Calculated properties

AM05 run on Ge3 La1 (Pm-3m, No. 221) finished: mean density of states in a window of roughly ±0.2 eV centred on EF = 0.589 states/eV per atom
BLYP run on Si4 Ti2 V1 Zr1 (Pmm2, No. 25), at the lattice parameters of TaTi2VSi4 (remark: doubtful: the k-mesh, or the interpolation on it, may be too coarse) finished: mean density of states in a window of roughly ±0.2 eV centred on EF = 0.617 states/eV per atom
revPBE run on In2 O1 (Pn-3m, No. 224) finished: mean density of states in a window of roughly ±0.2 eV centred on EF = 0.617 states/eV per atom
TPSS run on Hf3 N4 Zr1 (Imm2, No. 44), under uniaxial strain of +2% in the [010] direction, other dimensions fixed finished: mean density of states in a window of roughly ±0.2 eV centred on EF = 0.267 states/eV per atom
r2SCAN run on Hf1 N2 Zr1 (P-6m2, No. 187), +2.4% [0001] uniaxial strain finished: mean density of states in a window of roughly ±0.2 eV centred on EF = 0.296 states/eV per atom
LDA run on Au1 Co1 V2 (P4/mmm, No. 123) finished: mean density of states in a window of roughly ±0.2 eV centred on EF = 1.419 states/eV per atom, average Fermi velocity = 2.370 10⁵ m/s
r2SCAN run on Ge1 Pd1 Pt3 Si3 (Pm, No. 6), (010) plane strained biaxially by +3% finished: mean density of states in a window of roughly ±0.2 eV centred on EF = 0.263 states/eV per atom
PW91 run on Hf2 P1 (P-62m, No. 189), (0001) plane strained biaxially by -3% (remark: doubtful) finished: mean density of states in a window of roughly ±0.2 eV centred on EF = 0.476 states/eV per atom
PBEsol run on Sb1 Se1 Th1 (P4/nmm, No. 129), at the lattice parameters of ThSbTe finished: mean density of states in a window of roughly ±0.2 eV centred on EF = 0.501 states/eV per atom, modulus of rigidity (Hill average) = 28.25 GPa, Hill-averaged Young's modulus = 71.79 GPa, C11 = 81.28 GPa, C12 = 45.24 GPa, C13 = 29.38 GPa
LDA run on Pd4Pt2Si3 (Amm2) finished: mean density of states in a window of roughly ±0.2 eV centred on EF = 0.189 states/eV per atom
SCAN run on Ni1 Ru1 (R-3m, No. 166), (0001)-plane biaxial strain: +1.6%, cell clamped out of plane finished: mean density of states in a window of roughly ±0.2 eV centred on EF = 1.107 states/eV per atom, average Fermi velocity = 4.346 10⁵ m/s
AM05 run on C2 Ta1 W1 (C2/m, No. 12) finished: mean density of states in a window of roughly ±0.2 eV centred on EF = 0.342 states/eV per atom